1. α-quartz SiO2(0001) with 9.7 geminal silanols per nm², etch step (*O)2Si(OH)2 + H2O(g) + H2O(g) → (*O)Si(OH)3 + *OH + H2O(g) (H2O breaking the Si-O back bond, with a second H2O as the proton's relay), 1.44 nm² cell: HSE06-D3(BJ)//r2SCAN+rVV10 with a CCSD(T) cluster correction (remark: r2SCAN+rVV10 missed its lab check on barriers) activation energy Ea with respect to the adsorbed reactant state 2.12 eV, transition-state energy relative to the separated reactants 1.09 eV, backward barrier from the surface-bound products 0.69 eV
2. Si(100)-(2×1), with one H on each dimer atom, etch step (*Si)SiBr3 → *SiBr + SiBr2(g) (SiBr2 leaving; once the site has reacted with 2 HBr), 1.18 nm² cell: r2SCAN+rVV10 (remark: this method missed its lab check on barriers; the saddle may be that of another motion) ΔE‡ 1.48 eV, overall reaction barrier, taken as the greatest climb from any state to a later one on the energy profile including desorption 1.74 eV